gaseous InF3(CO), name: carbonyltrifluoroindium | ωB97M-V//ωB97X-D3(BJ) | weight of In-centered 5s orbitals in the fragmented anion's excess-electron orbital 50 % | weight of F-centered 2p orbitals in the fragmented anion's excess-electron orbital 22 % | weight of In-centered 5p orbitals in the fragmented anion's excess-electron orbital 20 % | portion of the attached electron's MO in the fragmented anion not spanned by the occupied free-atom shells 7 % | spatial extent (rms radius) of the excess-electron orbital in the fragmented anion 1.8 Å